B3LYP-D4/C-PCM with no outer waters predicts that MoO3(C6H5O)⁻ (aq) (tetrahedral, singlet, ligand bound by 1 phenolic O; ligand, in any protonation state: phenolate) has a highest normal-mode frequency (harmonic) of 3203 cm^-1.
r2SCAN gives an extra O atom in amorphous Ru72B28 (mean over cells, without zero-point energy) (remark: not checked against measurements; leaves out a cell with no converged saddle; for H in metallic glasses such barriers are mostly above the measured ones; a learned potential made the glass) a per-atom permeation barrier with respect to gaseous triplet O2 of 1.01 eV and an activation energy for diffusion Q_d of 1.58 eV.
optB88-vdW//r²SCAN+rVV10 predicts that tetrakis(dimethylamido)hafnium adsorbed on a full inhibitor layer of 1,2,4-triazole (bound by triazole → C2H3N3*; 2.7 per nm²) on bare W(110) (1.48 nm² cell) (remark: not checked against measurements) has an E_ads of the molecule (negative = bound) of -1.51 eV.
PBEsol predicts that C-for-O substitution in the Mo(110)/a-SiO2/Mo(110) stack (excess O: 1.8 nm⁻²) (1.4 Å from the outermost atomic plane of the electrode at interface 1, coordinated by 2 Mo and 1 Si, 8.9×10¹³ cm⁻²) (remark: one site in one model) has an electron transfer to the electrode from the defect (QTAIM/Bader), number of electrons of -0.33 and an atoms-in-molecules (AIM) net charge on the carbon atom of -1.71 e.
transition-state theory on ωB97M-V//r²SCAN+rVV10 predicts that the reaction BuSH → SBu* + H* (by S-H scission; BuSH = butanethiol) on hydroxylated (-111) surface of monoclinic ZrO2, with 4.5 bridging OH groups per nm² (1.33 nm² supercell, gas pressure 10 Pa) (remark: r2SCAN+rVV10 missed its lab check on sticking probabilities; includes a rearrangement of the surface; the product can fall back, so it assumes a further step that takes 1 s) has a log10 of net reaction events per site per second at 150 °C, disregarding competing reactions of 0.0, a log10 of net reaction events per site per second at 250 °C, disregarding competing reactions of -2.7, a log10 of net reaction events per site per second at 350 °C, disregarding competing reactions of -4.5 and a log10 of net reaction events per site per second at 450 °C, disregarding competing reactions of -5.8.
r²SCAN-D4//ωB97X-D3(BJ) gives the gas-phase dissociative electron attachment e⁻ + Zr(vinyl)(OMe)3 → Zr(vinyl)(OMe)2⁻ (rearranged) + OCH3 (remark: not checked against measurements; a ground state's spin is unsure) a 0 K thermochemical threshold energy of 4.62 eV.
optB88-vdW//rev-vdW-DF2 gives the reaction SiBr2* → SiBr* + Br* on Si-terminated hexagonal MoSi2(10-11) (remark: the same calculation in rev-vdW-DF2 missed its lab check) a reaction barrier measured from the adsorbed reactant of 0.25 eV and an E_a,app (from the gas-phase reactant) of -2.18 eV.
RPBE ΔSCF on r²SCAN+rVV10 geometries predicts that a surface Si atom (bonded to 4 Ni and Si, and to N of the adsorbate; 0.1 Å above the adsorbate-free surface's top heavy atom) beside adsorbed atomic N on bare, unpassivated NiSi(010) (space group No. 62, Pnma setting, b shortest) (θ = 0.89 nm⁻²) (remark: its lab check passed, but had no case like this; the thin slab distorts; the surface is metastable, as it has a lower form) has a Si 2p3/2 binding energy (referenced to the Fermi level, calibrated to one measured line) of 99.70 eV and a binding energy offset of the silicon 2p3/2 photoemission peak from the substrate's own peak of 0.03 eV.
B2GP-PLYP-D3(BJ)//ωB97X-D3(BJ) predicts that the gas-phase dissociative ionization e⁻ + Se(OH)(OMe) → Se(OMe) + OH⁺ + 2 e⁻ (remark: not checked against measurements) has a 0 K thermochemical threshold energy of 15.73 eV.
RPBE at r²SCAN's lattice gives the silicon-chlorine pair (Si_C–Cl_C) in 4H-silicon carbide (4H polytype, charge +1, Cs symmetry, local vibrational mode: the 2nd highest of 3, in a phonon gap) (remark: its lab check passed, but had no case like this; the structure may be metastable in r2SCAN) a harmonic vibrational frequency of 672 cm^-1.
PBE0-D3(BJ)//ωB97X-D3(BJ) predicts that the gas-phase dissociative ionization e⁻ + RhI → Rh⁺ + I + 2 e⁻ (remark: not checked against measurements; includes a large, rough spin-orbit shift; an atom's spin-orbit lowering may be too small) has a 0 K thermochemical threshold energy of 10.19 eV.
r²SCAN ΔSCF on r²SCAN+rVV10 geometries predicts that a C atom (bonded to O and Ru, and to 3 Mo of the surface) of intact adsorbed tricarbonyl(2,3-dimethylbutadiene)ruthenium on Mo(110) with one threefold-site O atom per two top-layer Mo atoms (2×1 periodicity) (θ = 0.89 nm⁻²) (remark: not checked against measurements; at best metastable, as a reacted form is lower) has a chemical shift ΔE_b of the C 1s photoelectron line, aligned to vacuum by adding the pre-adsorption work function and referred to C attached to O and Ru in gas-phase Ru(dmbd)(CO)3 of -3.32 eV, an initial-state part of the C 1s shift (relative to C bonded to O and Ru in gaseous Ru(dmbd)(CO)3, after adding the adsorbate-free surface's work function) of 0.21 eV and a final-state (screening) part of the C 1s shift (relative to C bonded to O and Ru in gaseous Ru(dmbd)(CO)3, after adding the adsorbate-free surface's work function) of -3.53 eV.
PBEsol gives P21/c Hf0.5Zr0.5O2 with 6.25% of the cations replaced by Al, charge-balanced by O vacancies at 1.56% site concentration (0 GPa, Hf15Zr15Al2O63 quasirandom supercell, single configuration) (remark: not checked against measurements) an ε_∞ (mean) of 5.00.
rev-vdW-DF2 predicts that AlH2(iPr-amd) adsorbed on Al/Co-terminated CoAl(110) (iPr-amd: N,N'-diisopropylacetamidinate) has a change in zero-point vibrational energy (ZPVE) upon adsorption of -0.01 eV, a total net Bader charge summed over the adsorbate atoms of 0.42 e, a ΔΦ (after minus before adsorption) at one adsorbate per 1.6 nm² of -1.20 eV and a highest harmonic wavenumber of the adsorbate of 3068 cm^-1.
B3LYP-D4/C-PCM gives the reaction [BF3–F]⁻(aq) + H2O (B–F bond scission) (extra explicit H2O: 3, medium: pure water, mechanism: direct with no adduct) (remark: this method missed its lab check) a G(top) − G(bottom) at 25 °C for the two points that set the ωB97M-V barrier of 137.2 kJ mol⁻¹.
r2SCAN predicts that Rh (rhodium metal) (Fm-3m) (tensile loading in the [210] direction, uniaxial stress state) has a shortest interatomic distance d(Rh–Rh) at the highest stress for pairs that were neighbours before straining of 2.65 Å and a longest Rh–Rh bond length at peak stress (bonds as defined in the unstrained crystal) of 2.93 Å.
rev-vdW-DF2 predicts that an ordered monolayer of the silanetriol C4H12O3Si (O-H* + R-Si(OH)3 → O-Si(OH)2R* + H2O, R = butyl) on β-Si3N4(0001) with OH at 6.0 × 10¹⁴ cm⁻² and NH at 6.0 × 10¹⁴ cm⁻² (packing density 4 molecules/nm², 2 per supercell) (remark: this kind of calculation missed its lab check; such tilts were far too large; the silanes aren't cross-linked) has a mean θ_tilt (tail axis to surface normal) of 11 °.
transition-state theory on rev-vdW-DF2//r²SCAN+rVV10 predicts that tetrakis(tert-butoxo)hafnium adsorbed on a full inhibitor layer of bis(dimethylamino)dimethylsilane (bound by SiMe2(NMe2)2 + H* → SiC4H12N* + C2H7N; 1.7 per nm²) on amorphous HfO2 surface bearing 6.7 OH groups per nm² (1.19 nm² surface unit cell) (remark: not checked against measurements; crowded by its periodic images; one patch of a glass that a learned potential made; with estimated vibrations) has an Arrhenius E_a for molecular desorption at 250 °C of 0.81 eV, a lg(k_des/s⁻¹), molecular desorption, T = 150 °C of 11.1 and a lg(k_des/s⁻¹), molecular desorption, T = 250 °C of 13.0.
r2SCAN predicts that an In atom (neighbours O at 2.06, 2.12, 2.14 and 2.16 Å; nearest metal Zn at 2.89 Å; 1.74 Å from the defect) with the most spin in its sphere at an O vacancy (charge +1; the missing O was bonded to 1 In, 1 Ga and 1 Zn; nearest metals In at 1.7 Å, Zn at 1.9 Å, Ga at 2.7 Å, Zn at 2.9 Å and Zn at 3.6 Å) in underdense amorphous InGaZnO4 of density 4.75 g/cm³ (remark: not checked against measurements; a learned potential made the glass; this method's Ga and In couplings were 30 to 70% too small in two measured radicals; the isotropic part lacks core polarization; this form is never the stable one in HSE06) has a ¹¹⁵In isotropic hyperfine coupling constant of 2117 MHz, a smallest-magnitude principal value of the ¹¹⁵In hyperfine tensor of 2038 MHz, an intermediate-magnitude principal value of the ¹¹⁵In hyperfine tensor of 2046 MHz and a largest-magnitude principal value of the ¹¹⁵In hyperfine tensor of 2269 MHz.
a collision-limit estimate on r²SCAN-D4//PBE0-D3(BJ) gives the gas-phase reaction Hf(OMe)4(OH2) → Hf(OMe)4 + H2O (remark: not checked against measurements) an upper-limit estimate of log10(k_∞ / s⁻¹) at T = 200 °C of 11.7, an upper-limit estimate of log10(k_∞ / s⁻¹) at T = 300 °C of 12.5 and an upper-limit estimate of log10(k_∞ / s⁻¹) at T = 400 °C of 13.0.
PBE0-D3(BJ)/SMD//B3LYP-D4 gives the aqueous cleavage of the Si-O bond of Si(OH)3-OSiH3 (a cluster model of SiO2) by OH⁻ (1 further explicit water, etchant at 1 mol/L, associative path) (remark: this method missed its lab check; with so few waters the separated reactants lie too high, so the etchant seems too reactive) a Gibbs energy of activation at 25 °C taken as the largest increase from the reactants or any preceding minimum of 53.8 kJ mol⁻¹ and a log₁₀(k_TST/s⁻¹) per bond (25 °C, [etchant] = 1 M) of 3.4.
r2SCAN gives hexagonal SiC (4H, P6₃mc) with 3.0×10²¹ Bi atoms/cm³ occupying 6.25% of the C positions (r2SCAN cell dimensions of the dopant-free crystal, periodic neutral dopants, h site 4-fold coordinated by Si, local point group 3m, spin-orbit effects excluded) (remark: not checked against measurements; another form is close in energy, and other methods may prefer it; the valence band edge is ill-defined) a majority-spin VB edge shift (doped − undoped), lowest split level of -0.390 eV, a majority-spin spectral weight of the lowest VBM sublevel of 67 %, a shift of the second-lowest majority-spin VBM-derived level upon doping of 2.197 eV and a majority-spin spectral weight of the second-lowest level of the split valence band edge of 18 %.
r²SCAN+rVV10 predicts that Sc-doped wurtzite AlN with Sc on 8.33% of cation sites ((0001)-oriented film at -2% biaxial strain, single Al44Sc4N48 special quasirandom structure) has an effective CN of Al of 4.0, an average first-shell bond length of Al of 1.876 Å, an effective CN of Sc of 4.0, an average first-shell bond length of Sc of 2.034 Å, an effective CN of N of 3.9 and an average first-shell bond length of N of 1.884 Å.
HSE06 on r²SCAN geometries predicts that a Ga atom (neighbours O at 1.82, 1.86, 1.92 and 1.93 Å; nearest metal Ga at 2.93 Å; 1.76 Å from the defect) at an O vacancy (charge +1; the missing O was bonded to 3 Ga; nearest metals Ga at 1.8 Å, Ga at 2.0 Å, Ga at 2.5 Å, In at 3.4 Å and Ga at 3.9 Å) in a-In-Ga-O (cation ratio In:Ga = 1:1) (remark: not checked against measurements; a learned potential made the glass; it may ionize in a larger cell; this method's Ga and In couplings were 30 to 70% too small in two measured radicals; the isotropic part lacks core polarization; this form is never the stable one in HSE06) has an isotropic ⁶⁹Ga hyperfine interaction A_iso of 96.0 MHz, a ⁶⁹Ga hyperfine tensor eigenvalue closest to zero of 89.0 MHz, an intermediate-magnitude principal component of the gallium-69 hyperfine interaction of 90.0 MHz and a gallium-69 principal hyperfine parameter A of largest magnitude of 109 MHz.